{"formula": "bare (010) face of beta-Ga2O3", "case": "surface O atom (bonded to 2 Ga; level with the surface's top heavy atom; one of 8 alike)", "xc": "r2SCAN on r2SCAN+rVV10 geometries", "remark": "the surface is metastable, as it has a lower form", "O Bader charge (ground state) [e]": -1.20, "Bader charge on O in the core-hole state, including the charge of the hole [e]": -0.72, "initial-state O 1s CLS range over like atoms (max − min) [eV]": 0.06}
{"formula": "clean (110)-oriented NiAl surface", "case": "O atom (bonded to C and Ti) of intact adsorbed Ti(OMe)4, surface coverage 1.08 nm⁻²", "xc": "r2SCAN on r2SCAN+rVV10 geometries", "O Bader charge (ground state) [e]": -1.14, "Bader charge on O in the core-hole state, including the charge of the hole [e]": -0.70, "adsorbate Bader electron gain in the core-hole state (overstates charge transfer)": 0.68}